Simulation summary

| formula | space group | case | functional | remark | result |
|---|---|---|---|---|---|
| clean (111) surface of iridium | - | band of the skeletal bend at CH bonded to two C and Ru (the lower in wavenumber of 2 such; 3 modes per cell) at the reacting site after the step Ru(EtCp)2 → C14H17Ru* + H* (Ru(EtCp)2 dissociates at a C-H bond of an ethyl's CH3), 1.0 nm² supercell | r2SCAN+rVV10 | the product may have lower forms | contrib. of named motion to band 37 % |
| bare MgO(100) | - | surface Mg atom (bonded to H and 5 O; level with the adsorbate-free surface's top heavy atom; one of 2 alike) beside intact adsorbed SiH3(NMe2), coverage 0.71 per nm² | r2SCAN ΔSCF on r2SCAN+rVV10 geometries | its lab check passed, but had no case like this | binding energy offset of the magnesium 2p3/2 photoemission peak from the substrate's own peak 0.54 eV; initial-state contribution to the Mg 2p3/2 core-level shift relative to the substrate peak 0.44 eV; final-state component of the Mg 2p3/2 CLS (referenced to the substrate line) 0.10 eV |
| the reaction C2* → 2 C* on Al/Cu-terminated η2-CuAl(001) (axes b < c < a) | - | - | harmonic transition-state theory on rev-vdW-DF2 | this method missed its lab check on barriers; the surface itself rearranges | decadic logarithm of the forward rate coefficient in s⁻¹ at 200 °C -14.0; decadic logarithm of the forward rate coefficient in s⁻¹ at 300 °C -9.3; decadic logarithm of the forward rate coefficient in s⁻¹ at 400 °C -6.0; log10 of the backward rate constant in site⁻¹ s⁻¹ at 300 °C and unit coverages -2.9 |
| WO2Cl2(ads) → WO2Cl(ads) + Cl(ads) on WSi2(112) (tetragonal, Si termination, O precoverage 12.9 nm⁻²) | - | 1.24 nm² surface supercell | rev-vdW-DF2 | this method missed its lab check on clean surfaces' barriers; the surface itself rearranges; an adsorbed state may be short-lived; it may split as it lands; may include a further rebuilding of the surface | E_a from the adsorbed reactant 1.09 eV |
| (01-12) GaF3 with one additional GaF3 unit | - | reaction Ga(HCOO)* + 2 F* → GaF2(HCOO)(g) at the added Ga atom (originally bonded to 6 F), surface unit cell of 2.01 nm² | HSE06-D3(BJ)//r2SCAN+rVV10 | not checked against measurements; a state may be metastable | desorption energy (E_des) of the etch product 2.71 eV |
| reaction Co(acac)2* → Co(acac)* + acac* on Si-terminated CoSi2(111) precovered with 8.1 H per nm² | - | 1.49 nm² cell, acac: acetylacetonate | harmonic transition-state theory on rev-vdW-DF2 | this method missed its lab check on clean surfaces' barriers; the layer has a lower arrangement that the search missed; DFT didn't follow the whole path; may be too fast, as any rise to the separated fragments isn't counted | decadic logarithm of the forward rate coefficient in s⁻¹ at 200 °C 7.0; decadic logarithm of the forward rate coefficient in s⁻¹ at 300 °C 8.3; decadic logarithm of the forward rate coefficient in s⁻¹ at 400 °C 9.2; log10 of the probability of reaction per impinging gas molecule at 300 °C, provided the layer does not block it 0.0 |
| H-passivated Ge(100)-(2×1), each dimer atom bonded to one H | - | reaction Ge-H* + GaMe3 → Ge-GaMe2* + CH4 (ligand exchange on a hydrogen-ended surface), surface cell area 1.28 nm² | transition-state theory on HSE06-D3(BJ)//r2SCAN+rVV10 | not checked against measurements | log10 k_ads→TS (k in s⁻¹) at 300 °C 4.5; log10 k_ads→TS (k in s⁻¹) at 400 °C 5.7 |
| CH3OH adsorbed on Mo(110) precovered with 3.6 PF3 per nm² | - | 1.12 nm² cell | r2SCAN+rVV10//rev-vdW-DF2 | the same calculation in rev-vdW-DF2 missed its lab check on clean surfaces | adsorption energy E_ads (negative = bound) -1.31 eV; shift in adsorption energy vs. the clean surface (positive if weaker) -0.34 eV |
| a-InGaZnO (In:Ga:Zn = 1:3:2) | - | O atom (bonded to 1 Ga and 2 Zn; 3.02 Å from the defect) at an O vacancy holding one H (charge +1; as H on metal; the missing O was bonded to 2 Ga and 1 Zn; nearest metals Ga at 1.8 Å, Ga at 1.9 Å, Zn at 2.2 Å, Ga at 2.9 Å and Zn at 3.4 Å) | r2SCAN meta-GGA | such values missed their lab check; a learned potential made the glass | ¹⁷O quadrupolar coupling constant C_Q 4.78 MHz; quadrupole asymmetry parameter η 0.43 |
| β-Si3N4(0001) with 6.0 NH2 and 6.0 NH per nm² | - | reaction N-SiHCl2* + NH2 → N-SiCl2* + NH3 (hydrogen abstraction by a radical; following N-H* + SiHCl3 → N-SiHCl2* + HCl; the grafted Si is bonded to one NH of the surface), 1.50 nm² cell | transition-state theory on HSE06-D3(BJ)//r2SCAN+rVV10 with a ωB97M-V cluster correction | not checked against measurements | log10 of the number of barrier crossings per second per free site from the gas at 1 Torr and 100 °C 2.6; log10 of the number of barrier crossings per second per free site from the gas at 1 Torr and 200 °C 2.7; log10 of the number of barrier crossings per second per free site from the gas at 1 Torr and 300 °C 2.9; log10 of the number of barrier crossings per second per free site from the gas at 1 Torr and 400 °C 3.0; log10 surface reaction rate constant (s⁻¹, from the adsorbed state, 100 °C) 8.8; log10 surface reaction rate constant (s⁻¹, from the adsorbed state, 200 °C) 9.3 |
| nitrided SiO2/4H-SiC(11-20) | - | N atom (bonded to 3 Si at 1.75 to 1.77 Å; 5.1 Å from the defect's centre; 0.9 Å into the 4H-SiC from the interface) at interstitial H (charge -1; 3.5 Å into the amorphous SiO2 from the interface) in a stack | HSE06 hybrid DFT | one small model of the interface | IAO partial charge on N in the ground state -1.07 e |
| cubic ZnS | - | Ru in an interstitial position (Ru_{i}), minimum-energy geometry along the jump path | HSE06 hybrid DFT | not checked against measurements | Ω_rel at q = 0 12.1 Å3 |
| IrO2 | P42/mnm | I interstitial migration, I surrounded by 5 O and 2 Ir at the rate-determining saddle point for three-dimensional diffusion | r2SCAN meta-GGA | rough, from a coarse k-mesh | trace of the relaxation volume tensor 19.7 Å3 |
| clean (111) surface of rhodium | - | band of the antisymmetric deformation of CH3 bonded to C (mixed with the umbrella of CH3 bonded to C; the lower in wavenumber of 2 such; one mode per cell) at the reacting site before the step Et* + H* → C2H6 (earlier: C2H6 dissociates at a bond to H), 1.0 nm² supercell | DFT (PBEsol) | such values missed their lab check in r2SCAN+rVV10 | harmonic frequency 1266 1/cm |
| Al2Sc | Fd-3m | vacancy–N complex (V_{Sc}–N_{i}), in a hole beside the vacant site | PBEsol + defect scattering theory | not checked against measurements | specific residual resistivity (dilute limit) 46.4 μΩ cm per at.% |
| unfunctionalized ZrN(100) | - | ordered monolayer of the phosphonic acid C18H39O3P (R-PO(OH)2 → RPO3H* + ½ H2, R = octadecyl), 3.18 molecules/nm², 1 per cell | optB88-vdW on rev-vdW-DF2 geometries | not checked against measurements | monolayer formation energy per molecule from the uncoated substrate and the vapor (negative values favorable) -6.05 eV |